Calculated properties

rock salt Al0.67Sc0.33N with C on 2.08% of the anion sites and O on 2.08% of the anion sites (stress-free, one quasi-random Al32Sc16CN46O cell) was studied in r2SCAN+rVV10, where its unit-cell volume per cation site equals 18.74 Å3.
Within r2SCAN on HSE06 geometries, a vacancy on the O sublattice complexed with a Mg atom occupying a Hf lattice site (VO–MgHf) in HfO2 (space group #29) (charge +1, spin 1/2, on the O site with 3 Hf at a mean 2.10 Å, about C1 symmetry, nucleus: O with 3 Hf at 2.04 to 2.23 Å, 2.56 Å from the atom with the most spin) (remark: this charge is never the stable one; the electron may be partly the host's own) is found to have a ¹⁷O nuclear quadrupole coupling e²Qq/h of 1.97 MHz and a N↑ − N↓ in the atom's Voronoi cell of 0.105 electrons.
Within r2SCAN ΔSCF, an O atom (neighbours Zn at 1.98 Å (which has 4 O), Zn at 2.00 Å (4 O), Zn at 2.03 Å (4 O), Zn at 2.04 Å (4 O)) in amorphous ternary oxide containing gallium and zinc in a mole ratio of 1 to 5 (defect-free, quenched sample 4) (remark: not checked against measurements; a learned potential made the glass) is found to have an O 1s core-level binding energy shift relative to the O average in the defect-free film of 0.17 eV.
Within RPBE on rescaled r2SCAN geometries, P at an interstitial site (P_i) in ZrSi2 (space group #63) (P takes a site of Si and pushes that atom out, under 1 bar of P2, if no compound forms) (remark: not checked against measurements) is found to have a log10 of the phosphorus solubility (atoms per host atom) at 100 °C of -35.1, a log10 of the phosphorus solubility (atoms per host atom) at 400 °C of -21.4 and a log10 of the phosphorus solubility (atoms per host atom) at 800 °C of -15.0.
Within LAK on r2SCAN geometries, a Zn atom (bonded to 4 O; 3.61 Å from the defect) at an O vacancy holding two H (charge +2; as one H on metal and a hydroxyl; the missing O was bonded to 2 Ga and 1 Zn; nearest metals Ga at 1.9 Å, Ga at 1.9 Å, Ga at 2.9 Å, Zn at 3.0 Å and Zn at 3.3 Å) in amorphous ternary oxide containing gallium and zinc in a mole ratio of 1 to 2 (remark: such values missed their lab check; a learned potential made the glass) is found to have a ⁶⁷Zn quadrupole coupling constant (C_Q) of 19.5 MHz.
Within rev-vdW-DF2, the elementary step CO2* → CO* + O* on CO-precovered Ir(211) (7.3 CO/nm²) (1.09 nm² cell) (remark: not checked against measurements; the layer rearranges into a lower form than its reference; the layer rearranges into a higher form than its reference, and a lower one may exist; the layer has a lower arrangement that the search missed) is found to have an energy of reaction with all species adsorbed separately of -0.68 eV.
Within collision-limit rate theory on PW6B95-D3(BJ)//ωB97X-D3(BJ), the gas-phase ligand exchange Sc(Me-amd)Cp2 + AlH3 → ScH(Me-amd)Cp + AlH2Cp (Me-amd: N,N'-dimethylacetamidinate) (remark: not checked against measurements; no saddle was found, and the real rate may be far lower; the pair may be trapped as a complex) is found to have a log10 of an upper limit on the rate constant (cm³ molecule⁻¹ s⁻¹) at 100 °C in the high-pressure limit of -23.1, a log10 of an upper limit on the rate constant (cm³ molecule⁻¹ s⁻¹) at 200 °C in the high-pressure limit of -19.7, a log10 of an upper limit on the rate constant (cm³ molecule⁻¹ s⁻¹) at 300 °C in the high-pressure limit of -17.5 and a log10 of an upper limit on the rate constant (cm³ molecule⁻¹ s⁻¹) at 400 °C in the high-pressure limit of -16.0.
Within optB88-vdW on rev-vdW-DF2 geometries, an ordered monolayer of the carboxylic acid C12H25NO2 (R-COOH → RCOO* + ½ H2, R = 11-aminoundecyl) on bare Co(0001) (5.44 molecules per nm², 2 per cell) (remark: not checked against measurements; noisy by about 0.05 eV) is found to have a φ (uncoated substrate) of 5.24 eV.